Simulation summary

Q: What does r2SCAN+rVV10 give for the reaction O-Ta(NMe2)4* + N2H4 → O-Ta(NMe2)3(NHNH2)* + HNMe2 (co-reactant's ligand exchange; following O-H* + Ta(NMe2)5 → O-Ta(NMe2)4* + HNMe2; the grafted Ta is bonded to one O of the surface) on OH-terminated α-cristobalite SiO2(101) with 4.9 OH nm⁻² as single silanols (A_cell = 1.63 nm²) (remark: the saddle covers only a later part of the step)?
A: The change in the cell's outward dipole (at the transition state, from the surface before the step) is 0.57 e Å.

Q: What does r2SCAN+rVV10 give for the etch step (*Si)3SiBr + H2O(g) → (*Si)2SiBr(OH) + *SiH (H2O breaking the Si-Si back bond) on (111) surface of silicon with every outermost atom terminated by a single hydrogen atom (A_cell = 1.15 nm²)?
A: The change in the cell's outward dipole (after the step, with any gaseous product gone, from the surface before the step) is 0.09 e Å.

Task: estimate the r2SCAN+rVV10 result for the etch step (*Ge)GeF3 + *Ge-F → *Ge + *Ge + GeF4(g) (GeF4 leaving, with a neighbour's F; once the site has reacted with 2 F2) on (110) surface of germanium with every outermost atom terminated by a single fluorine atom (A_cell = 1.36 nm²).
Answer: change in the cell's outward dipole (at the transition state, from the surface before the step) 0.31 e Å and Hirshfeld charge of the reacting F atom (at the transition state) -0.14 e